| Formula | Symmetry | Case | Theory | Remark | Result |
|---|---|---|---|---|---|
| the reaction Ta(NH)F4* → Ta(HF)NF3* on N-terminated ε-TaN(10-11) | - | - | r2SCAN+rVV10//rev-vdW-DF2 | the same calculation in rev-vdW-DF2 missed its lab check | E_a from the adsorbed reactant 1.82 eV |
| initially unpassivated copper (100) surface with oxygen adsorbed to an areal density of 23.7 atoms/nm² | - | surface unit cell of 1.01 nm² | r2SCAN+rVV10 | a rebuilt layer, which a real surface needn't reach; its electronic state is in doubt; r2SCAN+rVV10's magnetism here may be an artefact | mean atoms-in-molecules (AIM) charge on added O attached to 4 Cu and sitting more than 0.6 Å below the highest of them -1.11 e; ⟨d(O–Cu)⟩ for added O with 4-fold Cu coordination and at least one bonded Cu more than 0.6 Å above it 1.900 Å |
| orthorhombic Mo₂C | #60 | H diffusing interstitially | RPBE on rescaled r2SCAN geometries | not checked against measurements | 3D migration energy barrier E_m without zero-point correction 1.01 eV; ZPE-corrected 3D migration barrier (ZPE from r2SCAN) 1.07 eV |
| an O vacancy holding one H in amorphous In-Ga oxide (In:Ga = 1:2) | - | mean over sites, Fermi level at the conduction band minimum, against ½O2 and ½H2 | HSE06 (relaxed in HSE06) | a learned potential made the glass; not checked against measurements | formation energy in charge state +1 3.46 eV |
| B-Nb₂O₅ | #15 | Sn replacing Nb (SnNb), each chemical potential set to the energy per atom of the pure element | r2SCAN with HSE06 band edges | not checked against measurements | defect formation energy at mid-gap 5.07 eV; thermodynamically stable charge state at E_F = E_VBM + E_g/2 -1 e |
| reaction RhCl(PF3)2(g) + 1/6 Al(CH3)3(g) → Rh(s) + 1/6 AlCl3(g) + 2 PF3(g) + 1/2 CH3Cl(g) | - | - | RPBE//rev-vdW-DF2 | this method missed its lab check, putting depositions too far uphill | reaction energy (electronic) -0.28 eV; reaction free energy ΔG(T = 200 °C, p_i = 1 bar for each gas) -1.35 eV; reaction free energy ΔG(T = 300 °C, p_i = 1 bar for each gas) -1.55 eV; reaction free energy ΔG(T = 400 °C, p_i = 1 bar for each gas) -1.75 eV |
| cubic Al | #225 | brittle cleavage on a (111) plane containing an interstitial fluorine layer, Γ_F = 3.63 nm⁻² (1 per 4 primitive 2D cells), cell charge q = 0, cleaved between atomic planes spaced by 2.30 Å | r²SCAN | - | traction at a rigid opening displacement of 0.25 Å 4.62 GPa; traction at a rigid opening displacement of 0.45 Å 5.44 GPa; traction at a rigid opening displacement of 0.5 Å 5.48 GPa; traction at a rigid opening displacement of 0.65 Å 5.36 GPa; traction at a rigid opening displacement of 0.9 Å 4.97 GPa; traction at a rigid opening displacement of 1.4 Å 3.57 GPa |
| amorphous phase of In-Ga-Zn-O with 2:3:1 cation stoichiometry | - | In atom (bonded to 6 O; 3.37 Å from the defect) at interstitial H (charge +1; as a hydroxyl; nearest metals Ga at 2.4 Å, Ga at 2.7 Å, In at 2.7 Å, Zn at 2.8 Å and Ga at 2.9 Å) | r²SCAN | such values missed their lab check, which had only other elements; a learned potential made the glass | ¹¹⁵In NMR quadrupolar coupling parameter C_Q 108 MHz; η_Q 0.62 |
| F-Si(100) surface (2×1, 1 F on each dimer atom) | - | etch step (*Si)2(*SiF)SiF + HF(g) → (*Si)(*SiF)SiF2 + *SiH (HF breaking the Si-Si back bond; biaxially strained by -2%), 1.14 nm² supercell | r2SCAN+rVV10 | - | newly formed Si–F bond distance in the product state 1.59 Å; newly formed Si–H bond distance in the product state 1.49 Å |
| unsupported 8-cation-layer (111) slab cleaved from ferroelectric o-HfO₂ (Pca21) | - | polar axis: c, in-plane lattice: relaxed, reference area: as cut, adsorbates: none | r2SCAN+rVV10 | not checked against measurements; includes the effect of the field from its faces' net charge | energy gained by relaxing the in-plane lattice 2.6 meV per cation |
| bare Ru(0001) | - | surface Ru atom (bonded to 9 Ru, and to Si of the adsorbate; level with the adsorbate-free surface's top heavy atom) beside reacted SiH3 (split into SiH (on Ru) and 2 × H (on Ru)), coverage 0.99 per nm² | r2SCAN on r2SCAN+rVV10 geometries | other products may be lower | Ru Bader charge (ground state) -0.26 e; Q_Bader of Ru (final state, incl. core-hole charge) -0.53 e |
| tetragonal CuO | #131 | - | rev-vdW-DF2 | open d shells are described poorly without a U | top of the phonon spectrum, neglecting LO/TO splitting 596 cm-1; ZPE 0.055 eV/atom; molar vibrational entropy at 298 K (per mole of formula units) 46.0 J/(mol K) |
| hexagonal MoP | #187 | Al diffusion via vacancies, Mo-substitutional, in a pair with V_Mo, rich limits at Δμ_i = 0 or zero vacancy formation energy, whichever is reached first, without other compounds | PBEsol on r2SCAN geometries | the same calculation in r2SCAN missed its lab check; a structure wasn't relaxed in its final electronic state; a saddle isn't fully relaxed; diffusion in real samples may be far faster | Q with thermal equilibrium vacancies (Mo-rich limit) 6.22 eV; Q with thermal equilibrium vacancies (P-rich limit) 4.70 eV |
| gas-phase dissociative ionization e⁻ + GaMe(NH3) → GaMe + NH3⁺ + 2 e⁻ | - | - | ωB97M-V//ωB97X-D3(BJ) | not checked against measurements | 0 K thermochemical threshold energy 10.41 eV |
| zincblende SiGe | - | Ta replacing Si (TaSi), ordered-alloy cell, N↑ − N↓ equivalent to 1 μB with defect charge 0 and 2 μB with defect charge -1 | DD-r2SCAN | such barriers missed their lab check, and real ones can be far lower | classical electron-capture energy barrier from the crossing of the configuration-coordinate curves, initial charge 0 2.25 eV; non-radiative electron-capture barrier by Marcus theory, starting from charge state 0 2.09 eV; Marcus hole-capture barrier, q = -1 2.39 eV |
| Ga₂O₃ in the amorphous phase | - | Ga atom (bonded to 6 O; 3.83 Å from the defect) at an O vacancy (charge +2; the missing O was bonded to 4 Ga; nearest metals Ga at 2.1 Å, Ga at 2.2 Å, Ga at 2.3 Å, Ga at 2.4 Å and Ga at 3.3 Å) | r²SCAN | such values missed their lab check; a learned potential made the glass | gallium-71 quadrupolar coupling C_Q -14.7 MHz; η_Q 0.25 |